DFT results

Ta3NbMo2 (P4/mmm), (110) surface, 6.8 Å film
functional: r2SCAN+SOC
remark: doubtful: it includes the strain energy of another functional's geometry
surface energy: 2.8 J/m²

Ba3In2P4 (C2/c), As substituting for P (site 1 of 2), 1 in 16
functional: HSE06
substitution energy: -0.2 eV

zinc blende BAs, Ni_B defect, substitution level 1/27
functional: PBEsol
remark: doubtful
total magnetic moment per cell: 0.176 μ_B
largest atomic spin magnetic moment: 0.056 μ_B

Sr₂AlGeP (P2₁/m, no. 11), (010)-oriented surface, film 8.5 angstroms in thickness
functional: HSE06
average nearest-neighbor distance ⟨dNN⟩: 2.636 Å
vertical distance between the film's topmost and bottommost nuclei: 6.295 Å
shortest nearest-neighbor distance: 2.313 Å

RuPt3Cu2Al2 (Fmmm)
functional: PBEsol
remark: doubtful: the cell and its end members may not have kept one structure
enthalpy of mixing ΔH_mix from the P4/mmm end members Pt₂CuAl and Ru₂CuAl: 34.54 meV atom⁻¹

Y₃RhIn₂Al₃ (P6̄2m, no. 189), (101̄0)-oriented surface, film 12.3 angstroms in thickness
functional: PBEsol
work function Φ: 3.5 eV

hexagonal GeSb4Te7 (P-3m1), Pt substituting for Sb (site 1 of 2), 1 in 16
functional: mBEEF
total magnetic moment per cell: 0.990 μ_B
largest atomic spin magnetic moment: 0.208 μ_B

Li₂MgCoF₆ (R3, no. 146), neutral V_F defect (site 1 of 2), 40-atom supercell
functional: r2SCAN+rVV10
calculated maximum gap around the Fermi energy: 1.072 eV
calculated energy gap between occupied and unoccupied states: 0.394 eV

CsB₃H₈ (Cmcm, no. 63), neutral Hᵢ defect, 72-atom supercell
functional: DD-RSH-CAM
remark: doubtful
calculated maximum gap around the Fermi energy: 3.820 eV

La₉Ga₄ (I4/m, no. 87), (101)-oriented surface, film 9.3 angstroms in thickness
functional: r2SCAN
work function Φ: 2.5 eV

Ca₃LaAl₈ (R3m, no. 160)
functional: OFR2
remark: doubtful: it includes the strain energy of another functional's geometry
enthalpy of formation: -0.4 eV/atom

Sc4InS2 (Cmcm), neutral In vacancy, 28-atom cell, from the pure elements
functional: HSE06
remark: doubtful: it includes the strain energy of another functional's geometry
E_f: 2.3 eV

CaIrGaAl (C2/m, no. 12), (001)-oriented surface, film 21.3 angstroms in thickness
functional: HSE06
density of states within about 0.2 eV of the Fermi energy: 0.427 states/eV per atom

InGeTe₃ (P3̄1m, no. 162), sheet, 2-layer
functional: r2SCAN+D3(BJ)
remark: doubtful
electron effective mass: 0.34 m0

GeBiTe₃ (P3̄1m, no. 162), sheet, 1L
functional: rVV10
cleavage energy: 0.4 J/m²

ZrTeSe4 (C2/m)
functional: TM
electron effective mass: 0.17 m0